Task: estimate the transition-state theory on rev-vdW-DF2//r2SCAN+rVV10 result for (cyclopentadienyl)trimethoxohafnium adsorbed on bare Cu(111) surface (0.88 nm² cell) (remark: this method missed its lab check on desorption).
Answer: Arrhenius E$_{des}$ for intact molecular desorption at 250 °C 0.74 eV, log10 of the rate coefficient for molecular desorption in s⁻¹ at 150 °C 11.3 and log10 of the rate coefficient for molecular desorption in s⁻¹ at 250 °C 13.0

Q: What does transition-state theory on HSE06-D3(BJ)//r2SCAN+rVV10 give for tricarbonyl(trimethylenemethane)ruthenium adsorbed on a full inhibitor layer of aniline (bound by aniline + OH* → C6H6N* + H2O; 2.7 per nm²) on a-TiO$_{2}$ with a surface OH coverage of 4.1 per nm² (1.46 nm² cell) (remark: not checked against measurements; one patch of a glass that a learned potential made; with estimated vibrations)?
A: The Arrhenius E$_{des}$ for intact molecular desorption at 250 °C is 0.86 eV, the log10 of the rate coefficient for molecular desorption in s⁻¹ at 150 °C is 7.3, the log10 of the rate coefficient for molecular desorption in s⁻¹ at 250 °C is 9.3 and the log10 of the rate coefficient for molecular desorption in s⁻¹ at 350 °C is 10.6.

Q: What does transition-state theory on rev-vdW-DF2//r2SCAN+rVV10 give for bis(ethylcyclopentadienyl)ruthenium adsorbed on bare Mo(110) (1.12 nm² cell) (remark: this method missed its lab check on desorption; the adsorbed molecule has a nearly broken bond)?
A: The Arrhenius E$_{des}$ for intact molecular desorption at 250 °C is 3.21 eV, the log10 of the rate coefficient for molecular desorption in s⁻¹ at 150 °C is -19.4, the log10 of the rate coefficient for molecular desorption in s⁻¹ at 250 °C is -12.1, the log10 of the rate coefficient for molecular desorption in s⁻¹ at 350 °C is -7.1 and the log10 of the rate coefficient for molecular desorption in s⁻¹ at 450 °C is -3.6.

Q: What does transition-state theory on HSE06-D3(BJ)//r2SCAN+rVV10 give for bis(diethylamino)silane adsorbed on amorphous SiO2 with 4.1 OH per nm² (1.45 nm² cell) (remark: not checked against measurements; one patch of a glass that a learned potential made; the reference surface relaxed to a lower form; the slab has a lower form)?
A: The Arrhenius E$_{des}$ for intact molecular desorption at 250 °C is 1.16 eV, the log10 of the rate coefficient for molecular desorption in s⁻¹ at 150 °C is 5.7, the log10 of the rate coefficient for molecular desorption in s⁻¹ at 250 °C is 8.4, the log10 of the rate coefficient for molecular desorption in s⁻¹ at 350 °C is 10.2 and the log10 of the rate coefficient for molecular desorption in s⁻¹ at 450 °C is 11.4.

Task: estimate the transition-state theory on r2SCAN+rVV10 result for butanoic acid adsorbed on bare Ru(0001) surface (1.01 nm² cell).
Answer: Arrhenius E$_{des}$ for intact molecular desorption at 250 °C 1.21 eV, log10 of the attempt frequency for molecular desorption in s⁻¹ at 250 °C 17.3, log10 of the rate coefficient for molecular desorption in s⁻¹ at 150 °C 2.9, log10 of the rate coefficient for molecular desorption in s⁻¹ at 250 °C 5.7, log10 of the rate coefficient for molecular desorption in s⁻¹ at 350 °C 7.5 and log10 of the rate coefficient for molecular desorption in s⁻¹ at 450 °C 8.9

Task: estimate the transition-state theory on r2SCAN+rVV10 result for bis(cyclopentadienyl)cobalt adsorbed on TiN(111), with a full layer of O in the places of the next N, and H on one O in three (0.93 nm² cell) (remark: not checked against measurements).
Answer: Arrhenius E$_{des}$ for intact molecular desorption at 250 °C 0.81 eV, log10 of the attempt frequency for molecular desorption in s⁻¹ at 250 °C 17.7, log10 of the rate coefficient for molecular desorption in s⁻¹ at 150 °C 8.1, log10 of the rate coefficient for molecular desorption in s⁻¹ at 250 °C 10.0, log10 of the rate coefficient for molecular desorption in s⁻¹ at 350 °C 11.2 and log10 of the rate coefficient for molecular desorption in s⁻¹ at 450 °C 12.1

Q: What does transition-state theory on optB88-vdW//r2SCAN+rVV10 give for (tert-butyl)phosphine adsorbed on a-Al$_{2}$O$_{3}$ with a surface OH coverage of 7.2 per nm² (1.11 nm² cell) (remark: not checked against measurements; one patch of a glass that a learned potential made; the slab has a lower form)?
A: The Arrhenius E$_{des}$ for intact molecular desorption at 250 °C is 0.90 eV, the log10 of the rate coefficient for molecular desorption in s⁻¹ at 150 °C is 6.4, the log10 of the rate coefficient for molecular desorption in s⁻¹ at 250 °C is 8.5, the log10 of the rate coefficient for molecular desorption in s⁻¹ at 350 °C is 9.9 and the log10 of the rate coefficient for molecular desorption in s⁻¹ at 450 °C is 10.8.

Task: estimate the transition-state theory on rev-vdW-DF2//r2SCAN+rVV10 result for MoCl5 adsorbed on a full inhibitor layer of acetylacetone (enol) (bound by Hacac + OH* → C5H7O2* + H2O; 3.1 per nm²) on amorphous Ta2O5 with 4.7 OH per nm² (1.27 nm² cell) (remark: not checked against measurements; one patch of a glass that a learned potential made; the slab has a lower form; with estimated vibrations).
Answer: Arrhenius E$_{des}$ for intact molecular desorption at 400 °C 0.70 eV, log10 of the rate coefficient for molecular desorption in s⁻¹ at 250 °C 10.1, log10 of the rate coefficient for molecular desorption in s⁻¹ at 400 °C 11.6 and log10 of the rate coefficient for molecular desorption in s⁻¹ at 550 °C 12.6

Task: estimate the transition-state theory on optB88-vdW//r2SCAN+rVV10 result for Mo(CO)6 adsorbed on a full inhibitor layer of CF3COOH (bound by CF3COOH + NH2* → C2O2F3* + NH3; 3.4 per nm²) on NH$_{2}$/NH-terminated amorphous Si$_{3}$N$_{4}$ (4.3 NH$_{2}$/nm², 4.3 NH/nm²) (1.16 nm² cell) (remark: not checked against measurements; one patch of a glass that a learned potential made; the slab has a lower form; with estimated vibrations).
Answer: Arrhenius E$_{des}$ for intact molecular desorption at 250 °C 0.67 eV, log10 of the rate coefficient for molecular desorption in s⁻¹ at 150 °C 8.4, log10 of the rate coefficient for molecular desorption in s⁻¹ at 250 °C 9.9 and log10 of the rate coefficient for molecular desorption in s⁻¹ at 350 °C 10.9

Task: estimate the transition-state theory on r2SCAN+rVV10 result for (ethylcyclopentadienyl)(pyrrolyl)ruthenium adsorbed on amorphous WO$_{3}$ with 4.1 OH/nm² (model of the native oxide on W) (1.46 nm² cell) (remark: not checked against measurements; one patch of a glass that a learned potential made).
Answer: Arrhenius E$_{des}$ for intact molecular desorption at 250 °C 1.40 eV, log10 of the attempt frequency for molecular desorption in s⁻¹ at 250 °C 18.7, log10 of the rate coefficient for molecular desorption in s⁻¹ at 150 °C 2.1, log10 of the rate coefficient for molecular desorption in s⁻¹ at 250 °C 5.3, log10 of the rate coefficient for molecular desorption in s⁻¹ at 350 °C 7.4 and log10 of the rate coefficient for molecular desorption in s⁻¹ at 450 °C 9.0

Q: What does transition-state theory on optB88-vdW//r2SCAN+rVV10 give for HfI4 adsorbed on a full inhibitor layer of trimethoxy(propyl)silane (bound by Si(nPr)(OMe)3 → SiC5H13O2* + CH2O* + ½ H2; 2.0 per nm²) on bare W(110) surface (1.48 nm² cell) (remark: not checked against measurements; with estimated vibrations)?
A: The Arrhenius E$_{des}$ for intact molecular desorption at 250 °C is 0.81 eV, the log10 of the rate coefficient for molecular desorption in s⁻¹ at 150 °C is 8.2, the log10 of the rate coefficient for molecular desorption in s⁻¹ at 250 °C is 10.0 and the log10 of the rate coefficient for molecular desorption in s⁻¹ at 350 °C is 11.3.

Task: estimate the transition-state theory on r2SCAN+rVV10 result for butanoic acid adsorbed on a-HfO$_{2}$ with a surface OH coverage of 6.7 per nm² (1.19 nm² cell) (remark: not checked against measurements; one patch of a glass that a learned potential made).
Answer: Arrhenius E$_{des}$ for intact molecular desorption at 250 °C 1.52 eV, log10 of the attempt frequency for molecular desorption in s⁻¹ at 250 °C 18.4, log10 of the rate coefficient for molecular desorption in s⁻¹ at 150 °C 0.3, log10 of the rate coefficient for molecular desorption in s⁻¹ at 250 °C 3.8, log10 of the rate coefficient for molecular desorption in s⁻¹ at 350 °C 6.1 and log10 of the rate coefficient for molecular desorption in s⁻¹ at 450 °C 7.8

Task: estimate the transition-state theory on rev-vdW-DF2//r2SCAN+rVV10 result for tricarbonyl(1,3-cyclohexadiene)ruthenium adsorbed on pristine C54-TiSi$_{2}$(001) (1.57 nm² cell) (remark: not checked against measurements; includes a rearrangement of the surface; the adsorbed molecule has a nearly broken bond; the slab has a lower form).
Answer: Arrhenius E$_{des}$ for intact molecular desorption at 250 °C 2.97 eV, log10 of the rate coefficient for molecular desorption in s⁻¹ at 150 °C -13.8, log10 of the rate coefficient for molecular desorption in s⁻¹ at 250 °C -7.0, log10 of the rate coefficient for molecular desorption in s⁻¹ at 350 °C -2.4 and log10 of the rate coefficient for molecular desorption in s⁻¹ at 450 °C 0.8

Task: estimate the transition-state theory on optB88-vdW//r2SCAN+rVV10 result for MoCl5 adsorbed on a full inhibitor layer of acetylacetone (enol) (bound by Hacac + OH* → C5H7O2* + H2O; 2.8 per nm²) on wurtzite CoO(0001) with 5.7 bridging OH per nm² (a model of native cobalt oxide) (1.40 nm² cell) (remark: not checked against measurements; a surface atom is drawn up, over an unknown barrier; its electronic state is in doubt; this method nearly closes the oxide's gap; with estimated vibrations).
Answer: Arrhenius E$_{des}$ for intact molecular desorption at 400 °C 3.21 eV, log10 of the rate coefficient for molecular desorption in s⁻¹ at 250 °C -13.3, log10 of the rate coefficient for molecular desorption in s⁻¹ at 400 °C -6.3 and log10 of the rate coefficient for molecular desorption in s⁻¹ at 550 °C -2.0

Task: estimate the transition-state theory on HSE06-D3(BJ)//r2SCAN+rVV10 result for tricarbonyl(trimethylenemethane)ruthenium adsorbed on a full inhibitor layer of bis(dimethylamino)dimethylsilane (bound by SiMe2(NMe2)2 + H* → SiC4H12N* + C2H7N; 2.3 per nm²), less one molecule per cell, on hydroxylated m-ZrO$_{2}$($\bar{1}$11) slab carrying 4.5 bridging OH per nm² (1.33 nm² cell) (remark: not checked against measurements; with estimated vibrations).
Answer: Arrhenius E$_{des}$ for intact molecular desorption at 250 °C 1.01 eV, log10 of the rate coefficient for molecular desorption in s⁻¹ at 150 °C 5.2, log10 of the rate coefficient for molecular desorption in s⁻¹ at 250 °C 7.5 and log10 of the rate coefficient for molecular desorption in s⁻¹ at 350 °C 9.1